Calculated properties

| crystal | space group | system | functional | remark | result |
|---|---|---|---|---|---|
| trigonal Ta2N | P-3m1, No. 164 | randomly placed Cl atoms on N sites, 12.1 per 100 lattice sites, or 36% of the N sites | PBEsol | the lattice partly rebuilt itself on relaxing; a cell changed shape, which a film might not allow; not fully relaxed | shortest distance from Cl to the nearest Cl 2.57 Å; shortest distance from Cl to the nearest N 2.57 Å; shortest distance from Cl to the nearest Ta 2.33 Å; shortest distance from N to the nearest N 2.81 Å; shortest distance from N to the nearest Ta 1.99 Å; shortest distance from Ta to the nearest Ta 2.55 Å |
| monoclinic InGaZnO4 | P2/m, No. 10 | Pt_Ga center, with its cations ordered, net spin 1 μB at charge +2 and 0 μB at charge +1 | DD-r²SCAN | - | transition level above valence band (+2/+1) 0.91 eV; transition level below conduction band (+2/+1) 3.17 eV |
| bare Ru(0001) | - | reaction Ru(PhEt)(Et-chd) → Ru(PhEt)* + Et-chd* (Ru(PhEt)(Et-chd) = (1-ethyl-1,4-cyclohexadiene)(ethylbenzene)ruthenium) at a full inhibitor layer of acetylacetone (enol) (bound by Hacac → C5H7O2* + ½ H2; 2.5 per nm²), less one molecule per cell,, 1.57 nm² cell | optB88-vdW//r²SCAN+rVV10 | not checked against measurements; a spectator ligand has slipped on or left its metal; the inhibitors move aside, over an unknown barrier | reaction energy (from the separated reactants to the adsorbed products) -1.29 eV |
| hydroxylated monoclinic HfO2(-111), with 2.3 terminal OH and 2.3 bridging OH per nm² | - | band of the bend of OH bonded to two Hf (the 2nd highest in wavenumber of 5 such; one mode per cell) at the reacting site before the step O-H* + O-HfCl3* → (O)2HfCl2* + HCl (earlier: HfCl4 binds at O-H and loses Cl as HCl), 1.3 nm² cell | PBEsol | not checked against measurements | infrared intensity (per cell, field normal to the surface) 12 km/mol |
| zinc blende InP | F-43m, No. 216 | Fe_In center, with the pure elements as reservoirs | rev-vdW-DF2 with HSE06 band edges | not checked against measurements | formation energy with Fermi level in mid gap 1.29 eV; most stable charge with Fermi level in mid gap 0.00 e |
| the reaction MoO2Cl2* + Si* → MoO2Cl* + SiCl* on Mo(111) | - | - | harmonic transition-state theory on optB88-vdW//rev-vdW-DF2 | the same calculation in rev-vdW-DF2 missed its lab check on barriers; a lower minimum than the products' lies just after the saddle | log10 of the backward rate constant in s⁻¹ (300 °C, per site at unit coverages) 13.1 |
| amorphous In-Ga-Zn oxide (In:Ga:Zn = 1:4:1) | - | O atom (bonded to 1 In and 2 Ga; 3.23 Å from the defect) at an O vacancy (charge +2; the missing O was bonded to 1 In and 2 Ga; nearest metals Ga at 2.1 Å, Ga at 2.3 Å, Ga at 2.5 Å, In at 2.9 Å and Ga at 2.9 Å) | r2SCAN | such values missed their lab check; a learned potential made the glass | quadrupole coupling C_Q of ¹⁷O 5.78 MHz; field-gradient asymmetry η 0.39 |
| clean alpha-Al2O3 (0001) | - | ordered monolayer of the amine C18H39N (R-NH2 → RNH2*, R = octadecyl) | BEEF-vdW on rev-vdW-DF2 geometries | this kind of calculation missed its lab check | packing density with the lowest energy per molecule (out of 2.56, 3.41 and 5.11) 2.56 molecules/nm² |
| the reaction H2* + F* → HF* + H* on Ir(111) precovered with 7.8 F per nm² | - | 1.03 nm² cell | optB88-vdW//rev-vdW-DF2 | the same calculation in rev-vdW-DF2 missed its lab check on clean surfaces' barriers; an adsorbed state may be short-lived | activation barrier from the separately adsorbed reactants 0.14 eV |
| clean TiN(100) | - | Si2Cl6 adsorbed, 1.16 nm² cell | r²SCAN+rVV10 | the adsorbed molecule has a nearly broken bond | shortest distance from the molecule's Si to the surface's N 1.84 Å; shortest distance from the molecule's Cl to the surface's Ti 2.43 Å; shortest distance from the molecule's Si to the surface's Ti 2.70 Å; elongation of the molecule's most stretched Cl-Si bond on adsorption 22 %; net Bader charge of the adsorbed molecule -1.15 e |
| Ge(100)-(2×1), with one SH and one H on each dimer, and every SH on the same side of the row | - | recoil ejection of Ge(SH) from the surface, kick along the outward normal to the group Ge(SH) as a whole, which has 3 Ge-Ge bonds to the surface and whose Ge lies 2.38 Å below the highest atom, 1.28 nm² cell at 0 K, one trajectory after a recoil of 6.926 eV | r²SCAN molecular dynamics | - | gain in potential energy (at 173.52 fs) 5.31 eV; gain in potential energy (at 219.72 fs) 5.44 eV |
| unsupported 5-cation-layer (111) slab cleaved from ferroelectric o-Hf0.5Zr0.5O2 (Pca21) | - | polar axis c, Hf and Zr in alternate planes, at -1.5% biaxial strain, with 1 × (OH⁻ added on the positive face and H⁺ added on the negative face) per 44 Å² cell | r²SCAN+rVV10 | not checked against measurements | mean bond length in cation layer 1 (counted from the polarization's positive face) 2.132 Å; mean bond length in cation layer 2 (counted from the polarization's positive face) 2.129 Å; mean bond length in cation layer 3 (counted from the polarization's positive face) 2.130 Å; mean bond length in cation layer 4 (counted from the polarization's positive face) 2.129 Å; mean bond length in cation layer 5 (counted from the polarization's positive face) 2.109 Å |
| amorphous In-Ga-Zn oxide (In:Ga:Zn = 1:1:2) | - | O atom (bonded to 1 Ga and 2 Zn at 1.85 to 1.93 Å), defect-free, quenched sample 1 | HSE06 on r²SCAN geometries | such values missed their lab check; a learned potential made the glass | quadrupole coupling C_Q of ¹⁷O 4.41 MHz |
| gaseous Ru(tmm)(CO)3 | - | 10 Pa in 100 Pa of N2, tmm: trimethylenemethane | unimolecular rate theory on ωB97M(2)//PBE0-D3(BJ) | the same calculation in ωB97M-V missed its lab check on main-group rates | log10 of an upper bound on the total one-step unimolecular decomposition rate in s⁻¹ (100 °C) -8.3; log10 of an upper bound on the total one-step unimolecular decomposition rate in s⁻¹ (200 °C) -2.6; log10 of an upper bound on the total one-step unimolecular decomposition rate in s⁻¹ (300 °C) 1.1; log10 of an upper bound on the total one-step unimolecular decomposition rate in s⁻¹ (400 °C) 3.6; temperature at which an upper bound on the total one-step unimolecular decomposition rate reaches 0.01 s⁻¹ 215 °C |
| alpha-quartz SiO2 | P3221 | Ga on Si's site next to S on O's site, charge +1, atom: Ga with 3 O at 1.75 to 2.06 Å and 1 S at 2.34 Å, part of the defect | r2SCAN | - | Bader charge of Ga (ground state) 1.83 e |
| beta-Ga2O3 | - | Va_Ga center, charge 0, spin 1/2, on the Ga site with 4 O at a mean 1.84 Å, about C1 symmetry, nucleus: Ga with 4 O at 1.83 to 1.85 Å, 3.98 Å from the atom with the most spin | HSE06 | this charge is never the stable one; the isotropic part lacks core polarization | principal ⁶⁹Ga hyperfine value (smallest in size) 2.27 MHz; principal ⁶⁹Ga hyperfine value (middle in size) 2.67 MHz; principal ⁶⁹Ga hyperfine value (largest in size) 5.28 MHz |
| orthorhombic Pd3S | Cmcm, No. 63 | r2SCAN structure, axes b < c < a | r²SCAN + Boltzmann transport with a constant mean free path | this method missed its lab check; the mean Hall coefficient's sign depends on the scattering that is assumed; the bands' parts of the mean Hall coefficient nearly cancel, so unequal scattering could change even its sign; so anisotropic that a polycrystal's value can lie far from the mean | ordinary weak-field Hall coefficient at 295 K (negative if electron-like) (field along a) -6.36 ×10⁻¹⁰ m³/C; ordinary weak-field Hall coefficient at 295 K (negative if electron-like) (field along b) 2.94 ×10⁻¹⁰ m³/C; ordinary weak-field Hall coefficient at 295 K (negative if electron-like) (field along c) 4.18 ×10⁻¹⁰ m³/C; ordinary weak-field Hall coefficient at 295 K (negative if electron-like) (averaged over directions) 0.253 ×10⁻¹⁰ m³/C |
| gas-phase dissociative electron attachment e⁻ + SnH3Ph → SnH3⁻ + Ph | - | - | r²SCAN-D4//ωB97X-D3(BJ) | not checked against measurements | thermochemical threshold energy at 0 K 1.16 eV |
| gas-phase dissociative electron attachment e⁻ + TaCl4(OtBu) → TaCl4⁻ + OtBu | - | - | r²SCAN-D4//ωB97X-D3(BJ) | not checked against measurements; a ground state's spin is unsure | thermochemical threshold energy at 0 K 2.53 eV |
| surface reaction Al(CH3)I* → Al(CH3)* + I* on the Al-terminated γ-TiAl(110) surface | - | - | harmonic transition-state theory on rev-vdW-DF2 | this method missed its lab check on barriers | log10 of the forward rate constant in s⁻¹ (200 °C) 12.2; log10 of the forward rate constant in s⁻¹ (300 °C) 12.2; log10 of the forward rate constant in s⁻¹ (400 °C) 12.2; log10 of the backward rate constant in s⁻¹ (300 °C, per site at unit coverages) 11.5 |
| PdAl | P213 | randomly placed Pd atoms on Al sites, 6.2 per 100 lattice sites, or 12% of the Al sites, atoms at rest, averaged over directions | r²SCAN + Kubo-Greenwood on PBEsol geometries | not checked against measurements | residual resistivity 54.3 μΩ cm; residual resistivity per defect concentration 8.7 μΩ cm per % of sites |
| zinc-blende-type Al0.67Sc0.33N alloyed with Mg and Ti at cation fractions of 2.08% and 2.08%, respectively | - | stress-free, one quasi-random Al30Sc16TiMgN48 cell | r²SCAN+rVV10 | not checked against measurements | energy relative to the wurtzite phase 112.5 meV per formula unit |
| Y-doped wurtzite GaN with Y on 33.3% of cation sites | - | (0001) film at +3% biaxial strain, one quasi-random Ga32Y16N48 cell, uniform polarization reversal through the layered hexagonal structure | LDA | the same calculation in r2SCAN+rVV10 missed its lab check; real films switch at far lower fields | intrinsic coercive field from the path's steepest slope (forward) 20.2 MV/cm; intrinsic coercive field from the path's steepest slope (backward) 20.3 MV/cm |
| Al3Nb | I4/mmm | Ru on Al's site, the 4d Al site, D022 structure | r²SCAN + defect scattering theory | not checked against measurements; only the initial slope, as a whole at.% may add far less; may not be converged with the cell's size | residual resistivity in the dilute limit (averaged over directions) 380 μΩ cm per at.%; residual resistivity in the dilute limit (along a) 366 μΩ cm per at.%; residual resistivity in the dilute limit (along c) 408 μΩ cm per at.% |
| anti-CdI2-type Ti2O | P-3m1, No. 164 | r2SCAN structure | r2SCAN | - | ballistic conductance per area (across the (0001) plane) 0.589 ×10¹⁵ S/m²; ballistic conductance per area (across the (10-10) plane) 0.401 ×10¹⁵ S/m²; ballistic conductance per area (across the (11-20) plane) 0.390 ×10¹⁵ S/m²; ballistic conductance per area (across the (10-11) plane) 0.435 ×10¹⁵ S/m² |
| nitrogen incorporated in place of oxygen in an amorphous oxide of In, Ga and Zn in the atomic ratio 3:1:2 | - | charge 0, with N bonded to Ga at 1.90 Å, Zn at 2.05 Å, In at 2.10 Å, In at 2.20 Å | r2SCAN | a learned potential made the glass | Bader charge of that N -1.25 e |
| SiH2I2 adsorbed on Si-terminated PtSi(011) (axes b < a < c) precovered with 3.8 CH2CHCH2 per nm² | - | 1.58 nm² cell | rev-vdW-DF2 | - | I-Si bond length within the adsorbate 2.46 Å; Si-H bond length within the adsorbate 1.49 Å |
| isolated slab with 4 metal-atom layers built from bulk P42/nmc ZrO2 in the (110) orientation | - | indexed on a 3.6 × 3.6 × 5.2 Å cell, with 2 H2O taken up on each face per 26 Å² cell | r²SCAN+rVV10 | not checked against measurements | effective coordination number in cation layer 1 (counted from the surface, mean of both faces) 7.6; effective coordination number in cation layer 2 (counted from the surface, mean of both faces) 6.3 |
| the gas-phase reaction Ta(CH2SiMe3)Cl4 → TaCl4 + CH2SiMe3 | - | - | a collision-limit estimate on r²SCAN-D4//PBE0-D3(BJ) | not checked against measurements | log10 of an upper bound on the high-pressure rate constant in s⁻¹ (200 °C) -5.0; log10 of an upper bound on the high-pressure rate constant in s⁻¹ (300 °C) -0.5; log10 of an upper bound on the high-pressure rate constant in s⁻¹ (400 °C) 2.7 |
| pair of neutral P and Cs atoms in vacuum | - | lowest electronic state found, spin-unrestricted | scalar-relativistic MP2 | unlike r2SCAN's | net number of unpaired spins (0.6 Å apart) 4; net number of unpaired spins (1 Å apart) 0.00; net number of unpaired spins (2.4 Å apart) 0.00 |
| a-SiBCN (8 at.% H, Si28B24N54C8H10 supercell) | - | reaction Si-C + HBr → Si-Br + H-C of one molecule with one Si-C bond, at one 1.93 Å bond picked for a low transition state, with the attacked Si bonded to 3 N and 1 C, and the leaving C to 2 B and 2 Si at angles of 95°, 112° and 129° to the bond | r²SCAN+rVV10 | not checked against measurements; the glass is a bond-switching model; this glass's gap and easiest reactions may be those of defects | energy of the molecule beside the bond before it reacts (relative to the free gas and the empty glass) -0.56 eV |
| Ge_DB (three Ge neighbors) in the vicinity of the interface between N-containing GeO2 and Ge(001) | - | 0.9 Å into the Ge from interface 2, Fermi level at the VBM of Ge, against H2 molecules | r2SCAN | one site in one model; not checked against measurements | formation energy from the H-passivated site (charge 0) 0.58 eV; formation energy from the H-passivated site (charge -1) 0.44 eV |